Simulation summary

HSE03 run on ordered GeS₀.₅Se₁.₅, two-dimensional (2D) nanosheet (remark: doubtful: this k-mesh is coarse for a metal) finished: conduction band minimum below the vacuum level = 5.77 eV
N12-SX run on Ge2SeTe, sheet (remark: doubtful: it relaxed to a cell whose proportions differ from the given one's by over 8%) finished: conduction band minimum below the vacuum level = 3.07 eV
DFT (PBEsol) run on SnMoS₄, two-dimensional (2D) nanosheet, +3.2% biaxial strain in its plane finished: conduction band minimum below the vacuum level = 5.89 eV
PBEsol+D3(BJ) run on SnZnSe₂, two-dimensional (2D) nanosheet, +3.6% biaxial strain in its plane (remark: doubtful) finished: conduction band minimum below the vacuum level = 4.45 eV
HSE06@PBE run on BiSbSe₃, two-dimensional (2D) nanosheet finished: conduction band minimum below the vacuum level = 4.70 eV
DFT (PBEsol) run on Sn2GeSe6, sheet, -0.5% biaxial strain in its plane finished: conduction band minimum below the vacuum level = 5.42 eV
DFT (r2SCAN) run on InGaSSe, two-dimensional (2D) nanosheet, +1.5% biaxial strain in its plane (remark: doubtful) finished: conduction band minimum below the vacuum level = 3.64 eV
DFT (r2SCAN) run on WCrO₆, two-dimensional (2D) nanosheet, on the lattice of WMoO6 (remark: doubtful) finished: conduction band minimum below the vacuum level = 8.55 eV
hybrid DFT (HSE06) run on SnSeTe, two-dimensional (2D) nanosheet finished: conduction band minimum below the vacuum level = 5.57 eV
SCAN run on ordered Sn₀.₅Ge₀.₅Se₂, two-dimensional (2D) nanosheet finished: conduction band minimum below the vacuum level = 5.64 eV
optB88-vdW run on WMoS₃Te, two-dimensional (2D) nanosheet, +0.8% biaxial strain in its plane (remark: doubtful) finished: conduction band minimum below the vacuum level = 4.86 eV
DFT (r2SCAN) run on ZrNI, two-dimensional (2D) nanosheet, on the lattice of UNI finished: conduction band minimum below the vacuum level = 4.59 eV
HSEsol run on ordered NaBr₀.₅I₀.₅, two-dimensional (2D) nanosheet (remark: doubtful) finished: conduction band minimum below the vacuum level = 1.86 eV
DFT (PBEsol) run on PbFI, two-dimensional (2D) nanosheet, +2% uniaxial strain in its plane, at right angles to a shortest lattice vector finished: conduction band minimum below the vacuum level = 4.31 eV
DFT (r2SCAN) run on ScSb3Se4Te2, sheet, +3% uniaxial strain in its plane, at right angles to a shortest lattice vector (remark: doubtful) finished: conduction band minimum below the vacuum level = 4.79 eV
DFT-LDA run on GeSb₂Te₄, two-dimensional (2D) nanosheet, +1% uniaxial strain along a shortest lattice vector (remark: doubtful) finished: conduction band minimum below the vacuum level = 4.98 eV
PBE0@PBE run on ordered SnS₀.₅Se₀.₅, two-dimensional (2D) nanosheet finished: conduction band minimum below the vacuum level = 2.85 eV
DFT (PBEsol) run on CdF₂, two-dimensional (2D) nanosheet finished: conduction band minimum below the vacuum level = 4.87 eV
DFT (PBEsol) run on CdSnSeTe, two-dimensional (2D) nanosheet, +2% biaxial strain in its plane (remark: doubtful) finished: conduction band minimum below the vacuum level = 4.63 eV
DFT (PBEsol) run on Bi2O2ClBr, sheet (remark: doubtful) finished: conduction band minimum below the vacuum level = 4.77 eV
DFT (PBEsol) run on InTe, sheet, on the lattice of InSe finished: conduction band minimum below the vacuum level = 3.71 eV
SCAN run on BiOBr, two-dimensional (2D) nanosheet finished: conduction band minimum below the vacuum level = 4.87 eV
DFT (r2SCAN) run on ordered Hf₀.₈Zr₀.₂Se₂, two-dimensional (2D) nanosheet, +0.75% biaxial strain in its plane finished: conduction band minimum below the vacuum level = 4.94 eV
DFT (r2SCAN) run on MgCl₂, two-dimensional (2D) nanosheet, -0.5% biaxial strain in its plane finished: conduction band minimum below the vacuum level = 1.53 eV